Formula  Space group  Method  Result
Zr2SeBr5  Amm2  r2SCAN  spin polarisation of the current, negative for the minority spin 0.0 %; lowest plasma frequency of any direction 0.12 eV; highest plasma frequency in r2SCAN 3.27 eV; resistivity times mean free path 74.5 10⁻¹⁶ Ω m²; resistivity times mean free path, along the best axis 24.9 10⁻¹⁶ Ω m²; root-mean-square Fermi velocity 5.43 10⁵ m/s
Sc2Y2Ge2C  I4/mmm  PBEsol  net magnetic moment 0.00 μB/atom
calcium chloride (CaCl2)  Pa-3  r2SCAN  electronic permittivity 2.86; lowest optical vibration at Γ 17 cm⁻¹; highest vibration at Γ, with the longitudinal shift 310 cm⁻¹; width of negative permittivity between 30 and 330 cm⁻¹ 113 cm⁻¹
LiCl3  Pnma  r2SCAN  density 1.82 g/cm³; energy above competing phases 71 meV/atom; cohesive energy 2.39 eV/atom